Density: theory against experiment

### Na4Sn3S8 (C2/c)
| source | value | notes |
|---|---|---|
| DFT-r2SCAN | 3.19 g/cm³ | calculated |
| r2SCAN+rVV10 | 3.26 g/cm³ | calculated |
| experiment | 3.23 g/cm³ | monoclinic |

### Be3Al2Si6O18 (P6/mcc)
| source | value | notes |
|---|---|---|
| DFT-r2SCAN | 2.63 g/cm³ | calculated |
| DFT-PBEsol | 2.61 g/cm³ | calculated |
| experiment | 2.69 g/cm³ | beryl, heliodor |
| experiment | 2.71 g/cm³ | beryl |

### Ce4Se3O4 (Amm2)
| source | value | notes |
|---|---|---|
| DFT-PBEsol | 7.093 g/cm³ | calculated |
| experiment | 6.42 g/cm³ | X-ray density |
| experiment | 6.29 g/cm³ | directly measured density |

### Ba2GeS4 (Pnma)
| source | value | notes |
|---|---|---|
| DFT-r2SCAN | 4.1 g/cm³ | calculated |
| r2SCANh | 4.1 g/cm³ | calculated |
| r2SCAN+rVV10 | 4.2 g/cm³ | calculated |
| experiment | 4.185 g/cm³ | orthorhombic, calculated from X-ray cell |
| experiment | 4.15 g/cm³ | orthorhombic |
| experiment | 4.19 g/cm³ | orthorhombic, calculated from X-ray cell |

### bobierrite (Mg3(PO4)2·8H2O)
| source | value | notes |
|---|---|---|
| r2SCAN+rVV10 | 2.22 g/cm³ | calculated |
| experiment | 2.17 g/cm³ | bobierrite, calculated from X-ray cell |

### AmI3 (R-3)
| source | value | notes |
|---|---|---|
| r2SCAN+rVV10 | 5.91 g/cm³ | calculated |
| experiment | 6.35 g/cm³ | BiI3 type |

### SrCo2Al9 (P6/mmm)
| source | value | notes |
|---|---|---|
| DFT-r2SCAN | 3.58 g/cm³ | calculated |
| experiment | 3.49 g/cm³ | single crystal, measured density |

### Li2SeO4·H2O (P21)
| source | value | notes |
|---|---|---|
| DFT-PBEsol | 2.584 g/cm³ | calculated |
| DFT-r2SCAN | 2.6 g/cm³ | calculated |
| r2SCAN+rVV10 | 2.67 g/cm³ | calculated |
| DFT-PBE | 2.44 g/cm³ | calculated |
| experiment | 2.56 g/cm³ | 298 K |
| experiment | 2.565 g/cm³ | - |